WC predicts that Ni$_{3}$Ag$_{6}$Sn$_{2}$Bi [#156] has a density of states within about 0.4 eV of the Fermi level of 0.451 states/eV per atom.
MACE-MPA-0 (machine-learned potential) predicts that Ni$_{3}$Au [#139] has an energy of formation of 0.10 eV per atom.
DFT (PBEsol) gives Ag6SnSO8 [I41/amd] (+2% biaxial strain in the (110) plane) an energy relative to the unstrained cell of 2.548 meV/atom and a mean in-plane stress, positive in tension of 1.567 GPa.
HSE06 hybrid DFT predicts that SnGe$_{3}$Si$_{6}$ [#160] has a calculated band gap of 0.63 eV.